Simulation summary

We ran r2SCAN+rVV10, harmonic on Hf2BeGeTe (P-6m2) (element: Ge) and found that its lowest optical phonon at Γ (negative if imaginary) by r2SCAN is 126 cm⁻¹, its highest phonon at Γ without the LO shift by r2SCAN is 621 cm⁻¹, its lowest phonon among the waves that double the cell (negative if imaginary) by r2SCAN is 68 cm⁻¹, its most imaginary phonon (negative, or 0 if there is none) by r2SCAN is 0 cm⁻¹, its top of the phonon spectrum by r2SCAN is 658 cm⁻¹ and its mean phonon frequency by r2SCAN is 225 cm⁻¹.
When Mg6Pd3Sn (P4/mmm, No. 123) is calculated with r2SCAN, harmonic, the lowest optical phonon at Γ (negative if imaginary) by r2SCAN is 48 cm⁻¹, the highest phonon at Γ without the LO shift by r2SCAN is 302 cm⁻¹, the lowest phonon among the waves that double the cell (negative if imaginary) by r2SCAN is 23 cm⁻¹, the most imaginary phonon (negative, or 0 if there is none) by r2SCAN is 0 cm⁻¹, the top of the phonon spectrum by r2SCAN is 303 cm⁻¹ and the mean phonon frequency by r2SCAN is 169 cm⁻¹.
We ran r2SCAN, harmonic on NiRuBe2 (Fm-3m, No. 225) and found that its lowest optical phonon at Γ (negative if imaginary) by r2SCAN is 242 cm⁻¹, its highest phonon at Γ without the LO shift by r2SCAN is 487 cm⁻¹, its lowest phonon among the waves that double the cell (negative if imaginary) by r2SCAN is 92 cm⁻¹, its most imaginary phonon (negative, or 0 if there is none) by r2SCAN is 0 cm⁻¹, its top of the phonon spectrum by r2SCAN is 494 cm⁻¹ and its mean phonon frequency by r2SCAN is 322 cm⁻¹.
We ran r2SCAN, harmonic on Li2ScHO2 (P-3m1, No. 164) (element: H) and found that its lowest optical phonon at Γ (negative if imaginary) by r2SCAN is 154 cm⁻¹, its highest phonon at Γ without the LO shift by r2SCAN is 935 cm⁻¹, its lowest phonon among the waves that double the cell (negative if imaginary) by r2SCAN is 58 cm⁻¹, its most imaginary phonon (negative, or 0 if there is none) by r2SCAN is 0 cm⁻¹, its top of the phonon spectrum by r2SCAN is 1040 cm⁻¹ and its mean phonon frequency by r2SCAN is 417 cm⁻¹.
When TmScRh2Te2 (P-4m2, No. 115) (element: Te) is calculated with r2SCAN+rVV10, harmonic, the lowest optical phonon at Γ (negative if imaginary) by r2SCAN is 107 cm⁻¹, the highest phonon at Γ without the LO shift by r2SCAN is 236 cm⁻¹, the lowest phonon among the waves that double the cell (negative if imaginary) by r2SCAN is 55 cm⁻¹, the most imaginary phonon (negative, or 0 if there is none) by r2SCAN is 0 cm⁻¹, the top of the phonon spectrum by r2SCAN is 248 cm⁻¹ and the mean phonon frequency by r2SCAN is 148 cm⁻¹.
When BaS7 (C2, No. 5) (element: Ba) is calculated with r2SCAN, harmonic, the lowest optical phonon at Γ (negative if imaginary) by r2SCAN is 47 cm⁻¹, the highest phonon at Γ without the LO shift by r2SCAN is 475 cm⁻¹, the lowest phonon among the waves that double the cell (negative if imaginary) by r2SCAN is 17 cm⁻¹, the most imaginary phonon (negative, or 0 if there is none) by r2SCAN is 0 cm⁻¹, the top of the phonon spectrum by r2SCAN is 476 cm⁻¹ and the mean phonon frequency by r2SCAN is 207 cm⁻¹.
We ran r2SCAN, harmonic on Tb2Al (P63/mmc, No. 194) and found that its lowest optical phonon at Γ (negative if imaginary) by r2SCAN is 66 cm⁻¹, its highest phonon at Γ without the LO shift by r2SCAN is 244 cm⁻¹, its lowest phonon among the waves that double the cell (negative if imaginary) by r2SCAN is -34 cm⁻¹, its most imaginary phonon (negative, or 0 if there is none) by r2SCAN is -34 cm⁻¹ and its top of the phonon spectrum by r2SCAN is 248 cm⁻¹.
When NbGaAl4 (P6322, No. 182) is calculated with r2SCAN, harmonic, the lowest optical phonon at Γ (negative if imaginary) by r2SCAN is 99 cm⁻¹, the highest phonon at Γ without the LO shift by r2SCAN is 357 cm⁻¹, the lowest phonon among the waves that double the cell (negative if imaginary) by r2SCAN is 61 cm⁻¹, the most imaginary phonon (negative, or 0 if there is none) by r2SCAN is 0 cm⁻¹, the top of the phonon spectrum by r2SCAN is 357 cm⁻¹ and the mean phonon frequency by r2SCAN is 207 cm⁻¹.
We ran r2SCAN, harmonic on LiBe2AlGe4S8Cl8 (Cc, No. 9) and found that its lowest optical phonon at Γ (negative if imaginary) by r2SCAN is 30 cm⁻¹, its highest phonon at Γ without the LO shift by r2SCAN is 686 cm⁻¹, its lowest phonon among the waves that double the cell (negative if imaginary) by r2SCAN is 23 cm⁻¹, its most imaginary phonon (negative, or 0 if there is none) by r2SCAN is 0 cm⁻¹, its top of the phonon spectrum by r2SCAN is 698 cm⁻¹ and its mean phonon frequency by r2SCAN is 245 cm⁻¹.
We ran r2SCAN, harmonic on calcium ferrite-type CaAl2O4 (Pnma) and found that its lowest optical phonon at Γ (negative if imaginary) by r2SCAN is 147 cm⁻¹, its highest phonon at Γ without the LO shift by r2SCAN is 794 cm⁻¹, its lowest frequency by r2SCAN among the waves that double the primitive cell (negative if imaginary) is 92 cm⁻¹, its most imaginary phonon (negative, or 0 if there is none) by r2SCAN is 0 cm⁻¹, its top of the phonon spectrum by r2SCAN is 812 cm⁻¹ and its mean phonon frequency by r2SCAN is 441 cm⁻¹.
We ran r2SCAN, harmonic on BaAg9 (C2/m, No. 12) (element: Ba) and found that its lowest optical phonon at Γ (negative if imaginary) by r2SCAN is -6 cm⁻¹, its highest phonon at Γ without the LO shift by r2SCAN is 198 cm⁻¹, its lowest phonon among the waves that double the cell (negative if imaginary) by r2SCAN is -29 cm⁻¹, its most imaginary phonon (negative, or 0 if there is none) by r2SCAN is -29 cm⁻¹ and its top of the phonon spectrum by r2SCAN is 207 cm⁻¹.
When SmNi2Si2 (I4/mmm) is calculated with r2SCAN, harmonic, the lowest optical phonon at Γ (negative if imaginary) by r2SCAN is 132 cm⁻¹, the highest phonon at Γ without the LO shift by r2SCAN is 357 cm⁻¹, the lowest phonon among the waves that double the cell (negative if imaginary) by r2SCAN is 90 cm⁻¹, the most imaginary phonon (negative, or 0 if there is none) by r2SCAN is 0 cm⁻¹, the top of the phonon spectrum by r2SCAN is 358 cm⁻¹ and the mean phonon frequency by r2SCAN is 218 cm⁻¹.
When MgBeMn2Ga4Mo3O16 (P3m1, No. 156) is calculated with harmonic phonons (r2SCAN, with PBEsol+U's Born charges), the lowest optical phonon at Γ (negative if imaginary) by r2SCAN is 78 cm⁻¹, the highest phonon at Γ without the LO shift by r2SCAN is 874 cm⁻¹, the lowest phonon among the waves that double the cell (negative if imaginary) by r2SCAN is 46 cm⁻¹, the most imaginary phonon (negative, or 0 if there is none) by r2SCAN is 0 cm⁻¹, the top of the phonon spectrum by r2SCAN is 900 cm⁻¹ and the mean phonon frequency by r2SCAN is 402 cm⁻¹.
When Ti3NbN4 (Pm-3m, No. 221) (at: R) is calculated with r2SCAN, harmonic, the lowest optical phonon at Γ (negative if imaginary) by r2SCAN is 195 cm⁻¹, the highest phonon at Γ without the LO shift by r2SCAN is 571 cm⁻¹, the lowest phonon among the waves that double the cell (negative if imaginary) by r2SCAN is 120 cm⁻¹, the most imaginary phonon (negative, or 0 if there is none) by r2SCAN is 0 cm⁻¹, the top of the phonon spectrum by r2SCAN is 645 cm⁻¹ and the mean phonon frequency by r2SCAN is 363 cm⁻¹.
We ran r2SCAN, harmonic on Cs2Nd2(SeO3)(TeO3)I4 (Pm, No. 6) and found that its lowest optical phonon at Γ (negative if imaginary) by r2SCAN is 21 cm⁻¹, its highest phonon at Γ without the LO shift by r2SCAN is 872 cm⁻¹, its lowest phonon among the waves that double the cell (negative if imaginary) by r2SCAN is 9 cm⁻¹, its most imaginary phonon (negative, or 0 if there is none) by r2SCAN is 0 cm⁻¹, its top of the phonon spectrum by r2SCAN is 882 cm⁻¹ and its mean phonon frequency by r2SCAN is 219 cm⁻¹.
We ran r2SCAN+rVV10, harmonic on Sn3As4 (P-43m) and found that its lowest optical phonon at Γ (negative if imaginary) by r2SCAN is 59 cm⁻¹, its highest phonon at Γ without the LO shift by r2SCAN is 227 cm⁻¹, its lowest phonon among the waves that double the cell (negative if imaginary) by r2SCAN is 32 cm⁻¹, its most imaginary phonon (negative, or 0 if there is none) by r2SCAN is 0 cm⁻¹, its top of the phonon spectrum by r2SCAN is 238 cm⁻¹ and its mean phonon frequency by r2SCAN is 144 cm⁻¹.